Calculations on a surface O atom (bonded to H and Si, and to Zn of the adsorbate; donating an H bond to O; 1.2 Å below the adsorbate-free surface's top heavy atom) beside the adsorbed product of the step O-H* + O-ZnMe* → (O)2Zn* + CH4 (earlier: ZnMe2 binds at O-H and loses Me as CH4) on SiO<sub>2</sub> (amorphous, 4.1 surface OH per nm²) (0.69 nm⁻² coverage) with r²SCAN on r²SCAN+rVV10 geometries (remark: one small patch, and a learned potential made the glass; the surface is metastable, as it has a lower form; the product may have lower forms) yield a ground-state q<sub>Bader</sub>(O) of -1.48 e and a QTAIM charge of O in the presence of the core hole, including the hole's charge of -0.88 e.
With r2SCAN meta-GGA, we obtain for a lutetium–fluorine defect pair (Lu<sub>Hf</sub>–F<sub>i</sub>) in monoclinic HfO<sub>2</sub> (P2<sub>1</sub>/c) (q = -2) an average Bader charge of 2 O atoms 3.0 Å from the defect center (higher-valued of 2 types at that distance) of -1.29 e, a Bader charge of one O atom 3.1 Å from the defect center of -1.36 e, a Bader charge of one Hf atom 3.2 Å from the defect center of 2.67 e, a mean QTAIM charge q(O) of 2 atoms 3.3 Å from the centre of the defect of -1.35 e, a Bader charge of one O atom 3.5 Å from the defect center of -1.37 e and a Bader charge of one O atom 3.6 Å from the defect center of -1.35 e.
With r2SCAN meta-GGA, we obtain for a carbon–strontium defect pair (C<sub>O</sub>–Sr<sub>Hf</sub>) in ordered Hf<sub>0.5</sub>Zr<sub>0.5</sub>O<sub>2</sub> (Pc) (0 charge state, polar o-phase, Hf and Zr ordered on alternate (001) planes, O site with O–Zr = 2.04–2.16 Å (×2) and O–Hf = 2.13 Å (×1)) a Bader charge of one O atom 2.8 Å from the defect center of -1.23 e, a Bader charge of one O atom 2.9 Å from the defect center of -1.33 e, a Bader charge of one O atom 3.0 Å from the defect center of -1.34 e, a Bader charge of one O atom 3.1 Å from the defect center of -1.30 e, a Bader charge of one O atom 3.3 Å from the defect center of -1.32 e and a Bader charge of one O atom 3.7 Å from the defect center of -1.34 e.
With r2SCAN meta-GGA, we obtain for a hafnium–oxygen defect pair (Hf<sub>Zr</sub>–O<sub>i</sub>) in monoclinic ZrO<sub>2</sub> (q = -2) a Bader charge of one O atom 3.6 Å from the defect center of -1.36 e, a Bader charge of one Zr atom 3.7 Å from the defect center of 2.65 e, a Bader charge of one O atom 3.7 Å from the defect center of -1.28 e, a Bader charge of one O atom 4.2 Å from the defect center of -1.36 e and a Bader charge of one O atom 5.4 Å from the defect center of -1.36 e.
With r²SCAN on r²SCAN+rVV10 geometries, we obtain for a surface O atom (bonded to 2 Al, and to Si of the adsorbate; accepting an H bond from O; 0.1 Å above the adsorbate-free surface's top heavy atom; one of 2 alike) beside the adsorbed product of the step O-H* + O-Si(OEt)3* → (O)2Si(OEt)2* + EtOH (earlier: Si(OEt)4 binds at O-H and loses OEt as EtOH) on hydroxylated α-Al2O3(0001), with 15.3 bridging OH per nm² (coverage 0.73 per nm²) (remark: the product may have lower forms) a ground-state q<sub>Bader</sub>(O) of -1.64 e and a QTAIM charge of O in the presence of the core hole, including the hole's charge of -0.93 e.
With r²SCAN on r²SCAN+rVV10 geometries, we obtain for an O atom (in C2H7O3Ti; bonded to C and Ti) of the adsorbed product of the step O-Ti(OMe)3* + H2O → O-Ti(OH)(OMe)2* + MeOH (earlier: Ti(OMe)4 monomer binds at O-H and loses OMe as MeOH) on OH-terminated anatase TiO<sub>2</sub>(001) (4.7 terminal OH nm⁻²) (0.78 nm⁻² coverage) (remark: the real surface's full reconstruction is left out; the product may have lower forms) a ground-state q<sub>Bader</sub>(O) of -1.12 e, a QTAIM charge of O in the presence of the core hole, including the hole's charge of -0.68 e and an increase in the adsorbate's Bader electron population with the core hole (an overestimate of the charge transfer) of 0.27.
With r2SCAN meta-GGA, we obtain for Ag on Zn's site next to Si on Zn's site in wurtzite ZnO (P63mc) (charge +1, atom: O with 1 Si at 1.66 Å and 3 Zn at 2.13 to 2.17 Å, 1.7 Å from the defect) an O Bader charge q (ground state) of -1.49 e and a Δq<sub>Bader</sub>(O) relative to the pristine bulk of -0.22 e.